Computed values

Compound; Symmetry; System; Theory; Remark; Result
In7P2As2Sb3; P1; neutral In vacancy (site 6 of 7), 28-atom cell; r2SCAN; -; "average outward displacement of the defect's nearest neighbors -0.374 Å; max. displacement of host atoms 0.460 Å"
SnMnSr; No. 129; -; PBEsol; -; calculated E_LUMO − E_HOMO 0.000 eV
ScIBr; No. 11; nanosheet, thickness of 3 layers; LDA; doubtful: the cells may differ in a second way, such as a distortion that only some of them made, so their differences needn't come from the stated change; DOS within ~0.2 eV of EF 0.712 states/eV per atom
AlMn₃Cr₂; No. 123; -; PBEsol+DMFT; -; "long-time d-shell moment in the paramagnet (maximum over sites) 0.421 Bohr magnetons; maximum equal-time d-shell moment 1.982 Bohr magnetons; effective mass enhancement 1.380"
Tl₄Br₃At; No. 65; indium dopant on a thallium site (In_Tl) (next to 2 At and 4 Br), 1 out of 16; HSE06; doubtful: it includes the strain energy of another functional's geometry; ΔE_sub 0.47 eV
RhMg₂Si(101̄0); No. 194; film thickness 10.8 Å; r2SCAN+SOC; doubtful: it includes the strain energy of another functional's geometry; surface energy σ 1.72 J/m²
V₂Se; No. 129; -; r2SCAN+D3(BJ); -; "cell length a 3.127 Å; c lattice constant 9.481 Å; ρ_calc 6.478 g/cm³; average nearest-neighbor distance ⟨dNN⟩ 2.533 Å; mean spacing of neighbouring layers 9.482 Å"
Fe3CoNi6; P21/m; -; PET-OMat-S (machine-learned potential); without LO-TO splitting; top zone-centre optical mode 286 cm⁻¹